formula	symmetry	system	functional	remark	result	observed
MgIr2O6	P42/mnm	-	MACE-MPA-0 (machine-learned potential)	-	arithmetic mean of the Voigt and Reuss shear moduli 65.61 GPa; Hill-averaged Young's modulus 176.1 GPa; C11 210.6 GPa; C12 174.2 GPa; C13 142.3 GPa; C33 365.1 GPa	-
monoclinic MgZn3Sn2O8	C2/m	neutral O monovacancy (V_O) (next to 1 Mg, 2 Sn and 1 Zn), simulation box of 28 atoms	r2SCAN+D3(BJ)-ATM	-	computed widest band gap in the vicinity of the Fermi level 1.436 eV; computed occupied-unoccupied gap 1.436 eV	-
Nb2Ru	-	film, in (001) orientation,, roughly 10 Å in thickness, outermost Nb sites occupied by Ta	WC	-	N(E) within ~0.2 eV of E_F 1.391 states/eV per atom	-
hexagonal Y2LuScO6	P-6m2	(11-20) facet, 5.4 Å thick film	DFT-HSE06	-	valence band maximum below the vacuum level 5.25 eV	-
hexagonal Pd2Ge	P-62m	Al incorporated on the Pd sublattice (Al_Pd) (4-fold site), dopant: Al, 8.33%	DFT-r2SCAN	-	N(E) within ~0.4 eV of E_F 0.274 states/eV per atom	-
monoclinic beryllium diphosphide (BeP2)	C2/c	Br incorporated on the P sublattice (Br_P) (site 2 of 5), 1 out of 32	DFT-r2SCAN	-	substitution energy E_sub 2.00 eV	-
LaCoNiP2	-	film, in (100) orientation,, approximately 8 Å thick	DFT-PBEsol	-	vacuum work function 3.82 eV	-
cotunnite-type manganese difluoride	Pnma	(010) facet, 10.5 Å thick film	DFT-HSE06	not the ground state; doubtful: the cells may differ in a second way, such as a distortion that only some of them made, so their differences needn't come from the stated change	computed band gap 4.15 eV	bulk MnF2 (rutile, P42/mnm): band gap = 9.0 eV
monoclinic LiSrBO3	P2_1/c	K incorporated on the Sr sublattice (K_Sr), 1 out of 4	DFT-HSE06	-	computed widest band gap in the vicinity of the Fermi level 5.635 eV; computed occupied-unoccupied gap 0.061 eV; total magnetic moment per cell 1 μ_B; max. atomic spin moment m_s 0.221 μ_B	LiSrBO3 (P21/c): optical gap = 5.81 eV (powder, Gd-doped phosphor study, sol-gel, diffuse reflectance)
SrMgAu	Pnma	(001) surface, 17.8 Å film	DFT-HSE06	-	computed band gap 0.00 eV	-
orthorhombic CdHg3STe3	Amm2	Sb incorporated on the Te sublattice (Sb_Te) (next to 4 Hg), dopant: Sb, 8.33%	DFT-r2SCAN	-	lattice constant a 4.503 Å; b-axis lattice constant 9.084 Å; lattice constant c 12.83 Å; ⟨d_NN⟩ (dopant site, 4-fold coordination) 2.713 Å; relative change in mean atomic volume -0.260 %	-
tellurium-I	-	(0001) facet, 11.9 Å thick film	DFT-PBEsol	-	mean nearest-neighbor separation 3.042 Å; vertical distance between the film's topmost and bottommost nuclei 9.493 Å; shortest interatomic distance 3.041 Å	-